r2SCAN+D3(BJ) run on PdSeS [P3m1, No. 156], P at the S position (PS), substituted fraction x = 1/9 finished: substitution energy = 0.36 eV
optB88-vdW run on NbRhSi [Pnma, No. 62], Au at the Rh position (AuRh), substituted fraction x = 1/8 (remark: doubtful: it includes the strain energy of another functional's geometry) finished: substitution energy = 1.43 eV
AM05 run on Cd2Zn2S3Se [R3m], In substituting for Cd (site 1 of 2), 1 in 8 (remark: doubtful: it includes the strain energy of another functional's geometry) finished: substitution energy = 1.05 eV
HSE06 run on Nb3TiC2Sn2 [P3m1, No. 156], Al at the Sn position (AlSn) (next to 6 Nb and 6 Sn), substituted fraction x = 1/8 finished: substitution energy = -0.40 eV
r2SCAN run on TaAs [I41md, No. 109], Bi at the As position (BiAs), substituted fraction x = 1/18 finished: substitution energy = 3.13 eV
HSE06 run on Li8N2Te [I41md, No. 109], As at the N position (AsN), substituted fraction x = 1/8 finished: substitution energy = -0.39 eV
PET-MAD-S 1.6 (machine-learned potential) run on Zr2WTi2C5 [R-3m, No. 166], P at the C position (PC) (next to 6 Ti), substituted fraction x = 1/20 finished: substitution energy = 0.04 eV
r2SCAN+SOC run on BaCu4Se3 [Cmcm, No. 63], Bi at the Se position (BiSe) (6-fold site), substituted fraction x = 1/12 (remark: doubtful: it includes the strain energy of another functional's geometry) finished: substitution energy = 1.67 eV
PBEsol run on Rb2KMnF6 [I4/m, No. 87], O at the F position (OF) (4-fold site), substituted fraction x = 1/18 finished: substitution energy = 1.70 eV
rVV10 run on Bi3Sb3S4Te5 [P1, No. 1], Si at the Bi position (SiBi) (next to 3 S and 3 Te), substituted fraction x = 1/6 (remark: doubtful) finished: substitution energy = 0.57 eV
HSE06 run on D019 Mn3Ge, Be at the Ge position (BeGe), substituted fraction x = 1/6 (remark: doubtful: it includes the strain energy of another functional's geometry) finished: substitution energy = 1.09 eV
HSE06 run on PtPd9Ag2 [P4/mmm], Zn substituting for Ag, 1 in 4 finished: substitution energy = -1.64 eV
r2SCAN+SOC run on HfTi5N5 [C2/m, No. 12], Zr at the Hf position (ZrHf), substituted fraction x = 1/4 (remark: doubtful: it includes the strain energy of another functional's geometry) finished: substitution energy = 0.17 eV
PBEsol run on Ga3AlAsSb3 [Pmm2, No. 25], Pb at the Ga position (PbGa) (next to 4 Sb), substituted fraction x = 1/12 finished: substitution energy = 1.34 eV
MS2 run on GaGeO3 [P-31m, No. 162], Si at the Ga position (SiGa), substituted fraction x = 1/6 (remark: doubtful: it includes the strain energy of another functional's geometry) finished: substitution energy = -0.32 eV
PBEsol run on Sc2GeSe4 [I41/amd], Al substituting for Ge, 1 in 4 finished: substitution energy = -1.01 eV
PET-OMAD-S (machine-learned potential) run on Ni3Si4 [R-3m, No. 166], Ge at the Si position (GeSi) (6-fold site), substituted fraction x = 1/16 finished: substitution energy = 0.27 eV
SevenNet-l3i5 (machine-learned potential) run on Pd7In [Fm-3m, No. 225], Ga at the In position (GaIn), substituted fraction x = 1/4 finished: substitution energy = -0.18 eV
rVV10 run on W2MoVTe8 [P3m1, No. 156], Sb at the Te position (Sb_Te) (site 3 of 8), substituted fraction x = 1/24 (remark: doubtful: this method may have relaxed the cell to another structure than the given one) finished: substitution energy = 1.05 eV
PET-OMat-S+D3(BJ) (machine-learned potential) run on YSc2In3N6 [P4/mmm, No. 123], Sr at the Y position (SrY), substituted fraction x = 1/4 finished: substitution energy = 3.99 eV
HSE06 run on MoRuCoSi3 [R3m, No. 160], vanadium at the Mo position (4-fold site), substituted fraction x = 1/6 (remark: doubtful: the cell isn't fully relaxed) finished: substitution energy = -0.79 eV
PBEsol run on W2B [I4/mcm, No. 140], Zn at the W position (ZnW), substituted fraction x = 1/16 finished: substitution energy = 1.40 eV
PBEsol run on Ru5Rh2Al7 [P2/m, No. 10], Cu at the Rh position (CuRh), substituted fraction x = 1/4 finished: substitution energy = 1.12 eV
rVV10 run on GeBi4Te7 [P-3m1, No. 164], Mo at the Ge position (MoGe), substituted fraction x = 1/4 finished: substitution energy = 1.74 eV
PET-OMAD-S (machine-learned potential) run on Y4SnBi2 [I-42d, No. 122], In at the Sn position (InSn), substituted fraction x = 1/4 finished: substitution energy = 0.80 eV
r2SCAN+rVV10 run on orthorhombic GeSe, Zn at the Ge position (ZnGe), substituted fraction x = 1/16 finished: substitution energy = -0.43 eV
optPBE-vdW run on TiCoSi4 [R-3m], Al substituting for Si (6-fold site), 1 in 16 (remark: doubtful: it includes the strain energy of another functional's geometry) finished: substitution energy = -0.25 eV
HSE06 run on ThTl2Au2Te4 [C2/m, No. 12], Pb at the Tl position (PbTl), substituted fraction x = 1/8 (remark: doubtful: it includes the strain energy of another functional's geometry) finished: substitution energy = 1.16 eV
r2SCAN+rVV10 run on La2Pd3IrSn4 [C222, No. 21], Ni at the Pd position (NiPd) (4-fold site), substituted fraction x = 1/9 (remark: doubtful: it includes the strain energy of another functional's geometry) finished: substitution energy = 0.75 eV
OFR2 run on CaGa4O7 [C2/c], Zn substituting for Ga (site 2 of 2), 1 in 8 (remark: doubtful: it includes the strain energy of another functional's geometry) finished: substitution energy = 3.25 eV
HSE06 run on Hf3Ge2 [P4/mbm], V substituting for Ge, 1 in 12 finished: substitution energy = 2.77 eV
PBEsol run on Mg3ZnO4 [C2/c, No. 15], In at the Mg position (InMg) (site 2 of 2), substituted fraction x = 1/12 finished: substitution energy = 4.97 eV